According to GW (G₀W₀@PBEsol), XeF4 (I4/m) (at 8 GPa) has a calculated E_g^dir of 6.379 eV.
According to r2SCAN+D3(BJ), C10H10O2S2 (C2/c) (+0.75% biaxial strain parallel to (010)) has a calculated E_g^dir of 3.804 eV.
At the PBEsol+D3 level, POI3 (Pmn2_1) ([001] axis strained uniaxially by +0.5%) (remark: doubtful: it relaxed to a cell whose proportions differ from the given one's by over 8%) shows a calculated E_g^dir of 1.571 eV.
According to hybrid DFT (HSE06), Bi2TeO6 (Aea2) (+1.5% biaxial strain in the (001) plane) has a calculated E_g^dir of 2.695 eV.
According to hybrid DFT (HSE06), Sn2Sb2Te3S2 (Cm) has a calculated E_g^dir of 0.465 eV.
At the HISS level, SnZnSeTe (R3m) shows a calculated E_g^dir of 0.812 eV.
At the DFT (LDA) level, calcium metavanadate (P-31m) (lattice parameters set to SrV2O6 values) shows a calculated E_g^dir of 1.776 eV.
According to hybrid DFT (HSE06), RbNaPb2Bi2 (P3m1) has a calculated E_g^dir of 0.503 eV.